First-principles data

compound, case, functional, remark, E_vac(with adsorbate) − E_vac(without adsorbate) [eV]
α-cristobalite SiO2(101) with 4.9 Si-CH3 per nm², "reacted atomic O (turned into CH3O (with CH3 from the slab, on Si)), coverage 0.61 per nm²", r2SCAN on r2SCAN+rVV10 geometries, other products may be lower, -0.03
"hydroxylated monoclinic HfO2(-111), with 2.3 terminal OH and 2.3 bridging OH per nm²", "adsorbed product of the step Mo(CO)6 → Mo(CO)5* + CO, coverage 0.76 per nm²", r2SCAN on r2SCAN+rVV10 geometries, the product may have lower forms, 0.42
pristine MgO(100), "reacted trisilylamine (rearranged), adsorbate coverage of 0.71 per nm²", r2SCAN on r2SCAN+rVV10 geometries, other products may be lower, 1.01
β-Si3N4(0001) surface with 6.0 NH2 and 6.0 NH groups per nm², "adsorbed product of the step N-H* + SiH2I2 → N-SiH2I* + HI, adsorbate coverage of 0.67 per nm²", r2SCAN on r2SCAN+rVV10 geometries, the product may have lower forms, 0.56
a-InGaZnO4 (6.9 OH/nm²), "adsorbed product of the step O-H* + O-Si(SiCl3)Cl2* → (O)2Si(SiCl3)Cl* + HCl (earlier: Si2Cl6 binds at O-H and loses Cl as HCl; SiCl3 = trichlorosilyl), adsorbate coverage of 0.86 per nm²", r2SCAN on r2SCAN+rVV10 geometries, "one small patch, and a learned potential made the glass; the surface is metastable, as it has a lower form; the product may have lower forms", 0.28
pristine GaN(10-10), "intact adsorbed EtOH, adsorbate coverage of 1.01 per nm²", r2SCAN on r2SCAN+rVV10 geometries, "at best metastable, as a reacted form is lower", -0.54
hydroxylated (0001) surface of α-Al2O3 with a bridging OH density of 15.3 nm⁻², "intact adsorbed AlCl, adsorbate coverage of 0.73 per nm²", r2SCAN on r2SCAN+rVV10 geometries, "partly dissociated, with a bond stretched by over 18%", 1.52
pristine AlN(10-10), "reacted SiH4 (split into SiH3 (on N) and H (on Al)), adsorbate coverage of 1.08 per nm²", r2SCAN on r2SCAN+rVV10 geometries, other products may be lower, 0.11
bare (-111) surface of monoclinic ZrO2, "reacted SiMe3(NHSiMe3) (split into C3H9Si (on O) and C3H10NSi (on Zr)), adsorbate coverage of 0.75 per nm²", r2SCAN on r2SCAN+rVV10 geometries, other products may be lower, -0.50
"Si(100)-(2×1), with one NH2 and one H on each dimer, and every NH2 on the same side of the row", "intact adsorbed MoO2Cl2, coverage 0.85 per nm²", r2SCAN on r2SCAN+rVV10 geometries, "at best metastable, as a reacted form is lower", 1.16
adsorbate-free Ge(100) with buckled Ge-Ge dimers in a p(2×2) arrangement, "adsorbed product of the step Hf(NMe2)4 → Hf(NMe2)3* + NMe2*, adsorbate coverage of 0.78 per nm²", r2SCAN on r2SCAN+rVV10 geometries, the product may have lower forms, -1.29
"bare, unpassivated (101) surface of the anatase polymorph of TiO2", "adsorbed product of the step HfCl4 → HfCl3* + Cl*, adsorbate coverage of 0.86 per nm²", r2SCAN on r2SCAN+rVV10 geometries, the product may have lower forms, 0.90
"4H-SiC(0001), with one OH on each top Si atom", "adsorbed atomic O, coverage 1.02 per nm²", r2SCAN on r2SCAN+rVV10 geometries, "an idealized termination; at best metastable, as a reacted form is lower", 0.48
pristine GaAs(110), "reacted O3 (split into O2 (on As and Ga) and O (on Ga)), adsorbate coverage of 0.74 per nm²", r2SCAN on r2SCAN+rVV10 geometries, other products may be lower, -0.01
bare (111) surface of cubic bixbyite In2O3, "reacted EtSH (split into C2H5S (on In) and H (on O)), adsorbate coverage of 0.56 per nm²", r2SCAN on r2SCAN+rVV10 geometries, other products may be lower, -0.42
clean (0001) surface of hexagonal La2O3, "reacted acetic acid (split into C2H3O2 (on La) and H (on O)), adsorbate coverage of 0.83 per nm²", r2SCAN on r2SCAN+rVV10 geometries, other products may be lower, -0.20